Computed values

Crystal	System	Functional	Remark	Length of the shortest bond from chlorine to surface copper [Å]	d_max(Cl–Cu) to the surface [Å]	Vertical position with respect to the top non-H surface atom prior to adsorption [Å]
clean Cu(111)	Cl atom (bonded to 3 Cu of the surface) of the adsorbed product of the step HfCl4 → HfCl3* + Cl*, coverage 1.14 per nm²	r²SCAN+rVV10	the product may have lower forms	2.35	2.36	1.9